Calculated properties

| Formula | Symmetry | Functional | Result |
|---|---|---|---|
| RbPrO<sub>2</sub> | #166 | HSE06 | largest spin moment on one atom 1.918 μB |
| Al<sub>3</sub>Se<sub>2</sub> | #166 | HSE06 | formation energy -0.32 eV/atom |